PBEsol run on Co3Si2 [R-3m], on the lattice of Co3Ge2 finished: magnetic moment = 0.18 μB per atom
SCAN run on BaNi₃Ag₂ [P6/mmm], using the BaPt₃Ag₂ cell parameters finished: magnetic moment = 0.32 μB per atom
r2SCAN run on PrInSe2 [Amm2] finished: magnetic moment = 0.55 μB per atom
PBEsol run on Mn₅HgS₂Te₄ [P3m1], using the Cd₅HgS₂Te₄ cell parameters finished: magnetic moment = 2.07 μB per atom